Simulation summary

Al1 Ge1 Ni14 (space group P4/mmm, no. 123) by r2SCAN -> occupation n_3d per Ni atom 8.8, band center ε_3d − EF of occupied Ni states -2.29 eV, occupation n_3p per Al atom 2.5, band center ε_3p − EF of occupied Al states -4.42 eV, occupation n_4s per Ge atom 1.5, band center ε_4s − EF of occupied Ge states -10.03 eV
Ag2 In9 Y3 (space group Immm, no. 71) by r2SCAN -> occupation n_5p per In atom 2.2, band center ε_5p − EF of occupied In states -3.32 eV
Cs2 O12 P4 Sr1 (space group I-4, no. 82) by r2SCAN -> occupation n_5p per Cs atom 6.0, occupied Cs 5p band centre relative to the VBM -5.13 eV, occupation n_3p per P atom 1.2, occupied P 3p band centre relative to the VBM -4.97 eV, occupation n_2p per O atom 5.0, occupied O 2p band centre relative to the VBM -2.21 eV
Br1 Cs4 I1 O1 (space group P21/m, no. 11) by r2SCAN+rVV10 -> occupation n_5p per Cs atom 5.9, occupied Cs 5p band centre relative to the VBM -8.53 eV, occupation n_2p per O atom 5.4, occupied O 2p band centre relative to the VBM -0.11 eV, occupation n_5p per I atom 5.7, occupied I 5p band centre relative to the VBM -2.56 eV
C32H20N4 (space group P-1, no. 2) by r2SCAN+rVV10 -> occupation n_2p per C atom 2.7, occupied C 2p band centre relative to the VBM -5.55 eV, occupation n_1s per H atom 0.7, occupied H 1s band centre relative to the VBM -6.73 eV, occupation n_2p per N atom 3.2, occupied N 2p band centre relative to the VBM -5.18 eV
Cu4 La1 O8 Sr2 (space group Cmmm, no. 65) by r2SCAN -> occupation n_5d per La atom 1.2, band center ε_5d − EF of occupied La states -3.63 eV, occupation n_4f per La atom 0.3, band center ε_4f − EF of occupied La states -2.37 eV, occupation n_3d per Cu atom 9.2, band center ε_3d − EF of occupied Cu states -2.92 eV
C8H28Cl8N4O2Sn (space group P-1, no. 2) by r2SCAN+rVV10 -> occupation n_3p per Cl atom 5.5, occupied Cl 3p band centre relative to the VBM -0.88 eV
LiThPdGe2 (space group I-4m2) by r2SCAN -> occupation n_4s per Ge atom 1.3, band center ε_4s − EF of occupied Ge states -8.74 eV, occupation n_4p per Ge atom 3.0, band center ε_4p − EF of occupied Ge states -2.76 eV
MgZn4Ge (space group F-43m) by r2SCAN -> occupation n_3d per Zn atom 10, band center ε_3d − EF of occupied Zn states -8.03 eV, occupation n_4s per Ge atom 1.9, band center ε_4s − EF of occupied Ge states -8.30 eV, occupation n_4p per Ge atom 3.6, band center ε_4p − EF of occupied Ge states -3.71 eV
Ag3 Au4 Ga1 (space group I4/mmm, no. 139) by r2SCAN -> occupation n_4p per Ga atom 2.4, band center ε_4p − EF of occupied Ga states -4.18 eV
F9 O3 V4 (space group P1, no. 1) by r2SCAN+U -> occupation n_3d per V atom 2.9, occupied V 3d band centre relative to the VBM -3.37 eV, occupation n_2p per O atom 4.6, occupied O 2p band centre relative to the VBM -3.64 eV, occupation n_2p per F atom 5.6, occupied F 2p band centre relative to the VBM -4.95 eV
Ba2 Ga5 Ir2 (space group P4/mmm, no. 123) by r2SCAN -> occupation n_5p per Ba atom 5.9, band center ε_5p − EF of occupied Ba states -14.39 eV, occupation n_5d per Ir atom 8.0, band center ε_5d − EF of occupied Ir states -3.51 eV, occupation n_4s per Ga atom 1.4, band center ε_4s − EF of occupied Ga states -6.68 eV
Cu4 Ge4 Hf2 Zr1 (space group Immm, no. 71) by r2SCAN -> occupation n_4s per Ge atom 1.4, band center ε_4s − EF of occupied Ge states -10.02 eV, occupation n_4p per Ge atom 3.3, band center ε_4p − EF of occupied Ge states -4.16 eV
Hf1 Nb1 V1 (space group Imma, no. 74) by r2SCAN -> occupation n_5d per Hf atom 2.9, band center ε_5d − EF of occupied Hf states -1.24 eV, occupation n_4d per Nb atom 4.5, band center ε_4d − EF of occupied Nb states -1.60 eV, occupation n_3d per V atom 3.8, band center ε_3d − EF of occupied V states -1.21 eV
Mo2 Nb3 W1 (space group Imma, no. 74) by r2SCAN -> occupation n_4d per Nb atom 4.2, band center ε_4d − EF of occupied Nb states -2.11 eV, occupation n_5d per W atom 4.9, band center ε_5d − EF of occupied W states -2.05 eV, occupation n_4d per Mo atom 5.3, band center ε_4d − EF of occupied Mo states -1.98 eV
C3 Ta2 Ti2 (space group C2/m, no. 12) by r2SCAN -> occupation n_3d per Ti atom 2.8, band center ε_3d − EF of occupied Ti states -2.80 eV, occupation n_5d per Ta atom 3.8, occupation n_2p per C atom 3.4, band center ε_2p − EF of occupied C states -4.34 eV
Ag2 La2 Si3 (space group Cmcm, no. 63) by r2SCAN -> occupation n_5d per La atom 2.3, band center ε_5d − EF of occupied La states -2.61 eV, occupation n_4f per La atom 0.2, band center ε_4f − EF of occupied La states -2.09 eV, occupation n_4d per Ag atom 9.7, band center ε_4d − EF of occupied Ag states -5.45 eV
I8 Np1 Pb1 Tl2 (space group P2/m, no. 10) by r2SCAN+U -> occupation n_6d per Np atom 2.3, occupation n_5f per Np atom 3.9, occupied Np 5f band centre relative to the VBM -1.97 eV, occupation n_5p per I atom 5.2, occupied I 5p band centre relative to the VBM -1.63 eV
LiTlF4 (space group I41/a) by r2SCAN -> occupation n_6s per Tl atom 0.6, occupied Tl 6s band centre relative to the VBM -4.26 eV, occupation n_6p per Tl atom 0.5, occupied Tl 6p band centre relative to the VBM -2.26 eV, occupation n_2p per F atom 5.6, occupied F 2p band centre relative to the VBM -1.15 eV
ordered LaIr2Sb1.5As0.5 (space group P-4m2, no. 115) by r2SCAN -> occupation n_4p per As atom 3.4, band center ε_4p − EF of occupied As states -4.50 eV
Pd1 Rh2 Si1 (space group P4/mmm, no. 123) by r2SCAN -> occupation n_4d per Rh atom 8.4, band center ε_4d − EF of occupied Rh states -3.04 eV, occupation n_4d per Pd atom 9.3, band center ε_4d − EF of occupied Pd states -2.49 eV, occupation n_3p per Si atom 2.5, band center ε_3p − EF of occupied Si states -5.38 eV
Br1 Ir1 Te2 (space group R3m, no. 160) by r2SCAN+rVV10 -> occupation n_4p per Br atom 5.3, occupied Br 4p band centre relative to the VBM -2.85 eV
Co1 O8 P2 Sn1 (space group P21/m, no. 11) by r2SCAN+U -> occupation n_3d per Co atom 7.2, occupied Co 3d band centre relative to the VBM -2.49 eV, occupation n_5s per Sn atom 0.6, occupied Sn 5s band centre relative to the VBM -8.86 eV, occupation n_5p per Sn atom 0.9, occupied Sn 5p band centre relative to the VBM -6.31 eV
F6 Mo1 Y1 (space group R-3, no. 148) by r2SCAN+U -> occupation n_4d per Y atom 0.9, occupied Y 4d band centre relative to the VBM -4.86 eV, occupation n_4d per Mo atom 3.8, occupied Mo 4d band centre relative to the VBM -2.27 eV, occupation n_2p per F atom 5.6, occupied F 2p band centre relative to the VBM -4.28 eV